DFT results

Compound; Symmetry; Case; Theory; Remark; N(E) within ~0.2 eV of EF [states/eV per atom]
BaYPt2(110); No. 123; 7.5 Å slab; PBEsol+SOC; doubtful; 0.558